First-principles data

protonation of adsorbed acac by H2O* to form Hacac* and OH* on Ru(10-15) (Hacac: acetylacetone (enol), acac: acetylacetonate) was studied in harmonic transition-state theory on rev-vdW-DF2 (remark: this method missed its lab check on barriers), where its log10 of the forward rate constant in s⁻¹ (200 °C, per site at unit coverages) equals 7.2, its log10 of the forward rate constant in s⁻¹ (300 °C, per site at unit coverages) equals 7.9, its log10 of the forward rate constant in s⁻¹ (400 °C, per site at unit coverages) equals 8.4 and its log10 of the backward rate constant in s⁻¹ (300 °C, per site at unit coverages) equals 7.3. the reaction of adsorbed MoCl4 with adsorbed BH2 to form adsorbed MoCl3 and BH2Cl on Mo(321) was studied in harmonic transition-state theory on RPBE//rev-vdW-DF2 (remark: the barrier may be too low, as DFT didn't follow the whole path; a much lower path may exist; only an estimate, as no saddle converged; a reactant or product has no intact minimum), where its log10 of the forward rate constant in s⁻¹ (200 °C, per site at unit coverages) equals -6.5, its log10 of the forward rate constant in s⁻¹ (300 °C, per site at unit coverages) equals -3.2 and its log10 of the forward rate constant in s⁻¹ (400 °C, per site at unit coverages) equals -0.9.